{"formula": "TiN (titanium nitride)", "sg": "Fm-3m", "case": "close-packed A-type ledge, whose riser is a square microfacet, on the (111) face (titanium termination), 1 ML high, unreconstructed", "xc": "DFT-PBEsol", "remark": "the same calculation in r2SCAN+rVV10 missed its lab check; the unreconstructed terrace may be unstable against steps", "step formation energy per length (extrapolated to an isolated step from terraces 4.3 to 12.0 Å wide) [meV/Å]": -207.6}